Calculated properties

At the hybrid DFT (HSE06) level, orthorhombic Hf3Co2Si2Ge (Cmc21) shows a density of states within about 0.4 eV of the Fermi level of 0.467 states/eV per atom and an energy of mixing from Hf3Co2Si3 and Hf3Co2Ge3 in the Cmcm structure of 27.83 meV/atom.
According to HSE03, a lithium substitutional on palladium (Li(Pd)) (site 2 of 2) in monoclinic Pd2NiAg3Sn2 (Pm) (sublattice concentration 1/8) has a density of states within about 0.4 eV of the Fermi level of 0.341 states/eV per atom.
According to OFR2, an indium substitutional on germanium (In(Ge)) in tetragonal Sr2Ir2GaGe (P4mm) (sublattice concentration 1/4) has a density of states within about 0.4 eV of the Fermi level of 0.455 states/eV per atom.
At the hybrid DFT (HSE06) level, trigonal Sc3Ir2Ni (P-3m1) shows a density of states within about 0.4 eV of the Fermi level of 0.384 states/eV per atom.
According to HSE03, hexagonal Mg3Zr4 (P63/m) has a density of states within about 0.4 eV of the Fermi level of 0.724 states/eV per atom.
At the r²SCAN+SOC level, Ag substituting for Rh (next to 1 Co and 6 La) in La6Rh2CoPt (R3) (1 in 8) shows a density of states within about 0.4 eV of the Fermi level of 0.745 states/eV per atom.
At the hybrid DFT (HSE06) level, a nickel substitutional on palladium (Ni(Pd)) (9-fold site) in hexagonal CaPd4Al6 (P-6m2) (sublattice concentration 1/12) shows a density of states within about 0.4 eV of the Fermi level of 0.285 states/eV per atom.
According to DFT-PBEsol, a neutral C interstitial in Mg3RhAg (Cmcm) (30-atom cell) has a density of states within about 0.4 eV of the Fermi level of 0.395 states/eV per atom.
According to DFT (r2SCAN), monoclinic Ca2MgRuO6 (C2/m) has a density of states within about 0.4 eV of the Fermi level of 0.288 states/eV per atom, a spin polarisation near the Fermi level of 98.48 % and a largest spin moment on one atom of 1.225 μB.
At the DFT-PBEsol level, a tungsten substitutional on zirconium (W(Zr)) in tetragonal ZrS (P4/nmm) (sublattice concentration 1/16) shows a density of states within about 0.4 eV of the Fermi level of 0.549 states/eV per atom.
At the OFR2 level, tetragonal AuAg2GeSe4 (I-4) shows a density of states within about 0.4 eV of the Fermi level of 0.513 states/eV per atom.
At the DFT (LDA) level, O substituting for C in Ge2Si5C (Amm2) (1 in 4) shows a density of states within about 0.4 eV of the Fermi level of 0.193 states/eV per atom.